First-principles data

PET-MAD-S 1.6 (machine-learned potential) gives Ba₂O₆PbSn in P4/mmm (-1.5% isotropic strain within the (001) plane) an energy relative to the unstrained cell of 6.654 meV/atom and a mean in-plane stress, positive in tension of -4.820 GPa. DFT-PBE predicts that Si7C3Ge4 in R3m (-2% biaxial strain in the (0001) plane) (remark: doubtful) has an energy relative to the unstrained cell of 5.763 meV/atom. GFN1-xTB (tight binding) gives CN₃Ti₄ in Pmmm (-3% biaxial strain parallel to (010), zero out-of-plane strain) an energy relative to the unstrained cell of 31.37 meV/atom and a mean in-plane stress, positive in tension of -19.75 GPa. MACE-MPA-0 (machine-learned potential) gives GeMoSi₅W₂ in Cm (+3% isotropic strain within the (100) plane) an energy relative to the unstrained cell of 41.16 meV/atom and a mean in-plane stress, positive in tension of 14.83 GPa. rev-vdW-DF2 predicts that FNSn₂ in Pmn2₁ (-3% axial strain in the [100] direction) has an energy relative to the unstrained cell of 4.389 meV/atom and a uniaxial stress, positive in tension of -2.309 GPa. DFT-PBEsol predicts that Al2NP in R3m (+0.8% uniaxial strain along [1-100]) has an energy relative to the unstrained cell of 0.247 meV/atom and a uniaxial stress, positive in tension of 0.792 GPa. spline MEAM (force field) predicts that beta-Ta in P4₂/mnm (-3% strain along the [001] axis, no transverse cell relaxation) has an energy relative to the unstrained cell of 18.76 meV/atom and a uniaxial stress, positive in tension of -11.17 GPa. PBE+D3(BJ) predicts that LaLuO3 in P3m1 (-1.6% uniaxial strain along [0001]) has an energy relative to the unstrained cell of 1.340 meV/atom and a uniaxial stress, positive in tension of -1.759 GPa. Stillinger-Weber (force field) predicts that ordered Hg₀.₅Cd₀.₅S₀.₅Te₀.₅ in P3m1 (+1.5% axial strain in the [112̄0] direction) has an energy relative to the unstrained cell of 1.072 meV/atom and a uniaxial stress, positive in tension of 0.804 GPa. SevenNet-0 (machine-learned potential) gives FeNiSi₂ in P2₁ (+1% axial strain in the [100] direction) an energy relative to the unstrained cell of 0.412 meV/atom and a uniaxial stress, positive in tension of 1.200 GPa. rigid-ion Morse (force field) predicts that O₃SrZr in Imma (-1.6% isotropic strain within the (001) plane) has an energy relative to the unstrained cell of 6.804 meV/atom and a mean in-plane stress, positive in tension of -4.939 GPa. RPBE predicts that ordered NiPtGe₀.₅Si₁.₅ in Pm (-0.8% axial strain in the [010] direction) has an energy relative to the unstrained cell of 0.275 meV/atom and a uniaxial stress, positive in tension of -0.911 GPa. MACE-MPA-0 (machine-learned potential) predicts that SSeTeZn₃ in Cm (-0.8% axial strain in the [010] direction) has an energy relative to the unstrained cell of 0.327 meV/atom and a uniaxial stress, positive in tension of -0.542 GPa. PET-OMat-S (machine-learned potential) gives Cr3Si in Pm-3n (+4.5% shear strain between [110] and [001]) an energy relative to the unstrained cell of 10.52 meV/atom and a shear stress of 6.510 GPa. PET-MAD-S 1.6 (machine-learned potential) gives BiLiO₆Pb₂ in R3 (-1% isotropic strain within the (0001) plane) an energy relative to the unstrained cell of 1.659 meV/atom and a mean in-plane stress, positive in tension of -1.885 GPa. Stillinger-Weber (force field) predicts that Cd2Zn6S7Se in Cm (+0.75% biaxial strain in the (010) plane) has an energy relative to the unstrained cell of 0.984 meV/atom and a mean in-plane stress, positive in tension of 0.974 GPa. PET-MAD-S 1.6+D3(BJ) (machine-learned potential) gives ordered Zr₀.₂₅Ti₀.₇₅O₂ in P4̄m2 (+1.2% isotropic strain within the (001) plane) an energy relative to the unstrained cell of 2.995 meV/atom and a mean in-plane stress, positive in tension of 3.335 GPa. GFN1-xTB (tight binding) predicts that ordered Ge₀.₂Si₀.₈ in R3m (+1% axial strain in the [0001] direction) has an energy relative to the unstrained cell of 0.926 meV/atom and a uniaxial stress, positive in tension of 1.326 GPa. MACE-MPA-0 (machine-learned potential) predicts that ordered Sn₀.₃Si₀.₂Ge₀.₅ in R3m (-0.8% axial strain in the [0001] direction) has an energy relative to the unstrained cell of 0.453 meV/atom and a uniaxial stress, positive in tension of -0.700 GPa. MACE-MPA-0 (machine-learned potential) gives C₅Ge₅SiSn in Pm (+0.5% axial strain in the [010] direction) an energy relative to the unstrained cell of 0.151 meV/atom and a uniaxial stress, positive in tension of 0.643 GPa. PET-OMat-S (machine-learned potential) gives a two-dimensional (2D) nanosheet of PtSe₂ (+2.4% in-plane uniaxial strain perpendicular to the shortest lattice vector, other dimensions fixed) an energy relative to the unstrained cell of 4.659 meV/atom and a uniaxial stress, positive in tension of 1.544 N/m. MACE-MPA-0+D3(BJ) (machine-learned potential) predicts that BrCsF₂Tl in Imm2 (+1% axial strain in the [001] direction) has an energy relative to the unstrained cell of 0.119 meV/atom and a uniaxial stress, positive in tension of 0.136 GPa. LDA (VWN) predicts that CoMn in P4/mmm (-3% isotropic strain within the (110) plane) (remark: doubtful: it includes the strain energy of another functional's geometry) has an energy relative to the unstrained cell of 12.31 meV/atom. CHGNet 0.3.0 (machine-learned potential) predicts that Fe2CoPt2Ir3 in Pmm2 (-3% biaxial strain in the (010) plane) has an energy relative to the unstrained cell of 13.09 meV/atom and a mean in-plane stress, positive in tension of -5.585 GPa. DFT-PBE gives 33R-SiC in R3m (+0.5% uniaxial strain along [1-100]) an energy relative to the unstrained cell of 0.375 meV/atom and a uniaxial stress, positive in tension of 2.274 GPa. DFT (LDA) predicts that YScAlN3 in P3m1 (+2.4% uniaxial strain along [1-100], other dimensions held) has an energy relative to the unstrained cell of 7.155 meV/atom and a uniaxial stress, positive in tension of 8.708 GPa. DFT-PBEsol predicts that O₉Pb₃Ti₂Zr in Pm (+2.25% biaxial strain parallel to (001), zero out-of-plane strain) has an energy relative to the unstrained cell of 9.719 meV/atom and a mean in-plane stress, positive in tension of 5.295 GPa. DFT-PBEsol gives ordered LiCd₀.₅Zn₀.₅P in R3m (+2% isotropic strain within the (0001) plane) an energy relative to the unstrained cell of 5.462 meV/atom and a mean in-plane stress, positive in tension of 2.613 GPa. PET-OMat-S (machine-learned potential) gives CCrNTi in P4/mmm (-3% axial strain in the [100] direction) (remark: not the ground state) an energy relative to the unstrained cell of 7.159 meV/atom and a uniaxial stress, positive in tension of -8.405 GPa. PBE+D3(BJ) gives NbSnS2Se2 in P2/m (-2.4% biaxial strain in the (100) plane) (remark: doubtful) an energy relative to the unstrained cell of 11.34 meV/atom. MACE-MPA-0+D3(BJ) (machine-learned potential) gives Mg2SSe in P-4m2 (+2% biaxial strain in the (001) plane, other dimensions held) an energy relative to the unstrained cell of 6.872 meV/atom and a mean in-plane stress, positive in tension of 2.169 GPa. rigid-ion Morse (force field) predicts that ordered Mg₀.₂₅Zn₀.₇₅O in P3m1 (-3.6% biaxial strain parallel to (0001), zero out-of-plane strain) has an energy relative to the unstrained cell of 35.17 meV/atom and a mean in-plane stress, positive in tension of -14.51 GPa.